Simulation summary

Within r²SCAN, La5PtZn4 (110) (space group P4/mmm, tetragonal) (10.5-Å-thick slab) is found to have an average DOS within approximately ±0.2 eV of the Fermi level of 0.798 states/eV per atom.
Ta2RuN3 (10-10) (space group P-62m, hexagonal) (13.3-Å-thick slab) was studied in HSE06, where its average DOS within approximately ±0.2 eV of the Fermi level equals 0.281 states/eV per atom.